MgFeCrO4 (space group Imma) by r2SCAN+U -> mean on site force constant (Mg) 194 N/m, mean on site force constant (Fe) 249 N/m, mean on site force constant (Cr) 361 N/m, mean on site force constant (O) 219 N/m
AlIrF6 (space group R-3) by DFT (r2SCAN) -> mean on site force constant (Al) 365 N/m, mean on site force constant (Ir) 627 N/m, mean on site force constant (F) 185 N/m
Ag3Mg4F12 (space group Im-3) by DFT (r2SCAN) -> mean on site force constant (Ag) 96 N/m, mean on site force constant (Mg) 179 N/m, mean on site force constant (F) 99 N/m
Sc5Sn3 (space group P63/mcm) by DFT (r2SCAN) -> mean on site force constant (Sc) 95 N/m, mean on site force constant (Sn) 120 N/m
YScGe2O7 (space group C2) by DFT (r2SCAN) -> mean on site force constant (Y) 236 N/m, mean on site force constant (Sc) 254 N/m, mean on site force constant (Ge) 584 N/m, mean on site force constant (O) 259 N/m
TiPt8 (space group I4/mmm) by DFT (r2SCAN) -> mean on site force constant (Ti) 122 N/m, mean on site force constant (Pt) 194 N/m
Zr2InC MAX phase by DFT (r2SCAN) -> mean on site force constant (Zr) 229 N/m, mean on site force constant (In) 75 N/m, mean on site force constant (C) 207 N/m
Na2TeO3 (space group P21/c) by DFT (r2SCAN) -> mean on site force constant (Na) 50 N/m, mean on site force constant (Te) 519 N/m, mean on site force constant (O) 182 N/m